Formula & System & Theory & Remark & Result \\
\hline
[RhCl(PF3)2]2/SiH2Cl2 thermal ALD process for RhSi on Si-terminated RhSi(011) (MnP type, b < a < c setting) & doses: 10 Pa for 2 s then 100 Pa for 10 s, with 5 s purges & a mean-field microkinetic model on optB88-vdW//rev-vdW-DF2 (worse than guessing on published processes) & this model missed its lab check; growth from the precursor alone may be false; some by-products' volatility is assumed; saturation is unsure, as dense layers rebuild the surface; self-limited growth; the amount may depend on the film's assumed reach; the deposit may be partly another silicide or the metal & net Rh atom uptake per ALD cycle at 400 °C 29 atoms/nm²; net Si atom uptake per ALD cycle at 400 °C 33 atoms/nm² \\
rhodium thermal ALD on a Rh(211) substrate with [Rh(Cp)(cod)] as precursor and O2 and H2 as first and second co-reactants & doses: 10 Pa for 2 s then 100 Pa for 10 s then 100 Pa for 10 s, with 5 s purges, cod: 1,5-cyclooctadiene & a mean-field microkinetic model on r²SCAN+rVV10//rev-vdW-DF2 (worse than guessing on published processes) & this model missed its lab check; every site acts as a step edge in the model; the precursor already loosens a ligand as it lands; the model has no sink for the precursor's carbon, so any that stays limits growth; saturation is unsure, as dense layers rebuild the surface; the slab's lower magnetic state isn't used; self-limited growth & net Rh atom uptake per ALD cycle at 300 °C 1.6 atoms/nm²; net Rh atom uptake per ALD cycle at 400 °C 1.5 atoms/nm² \\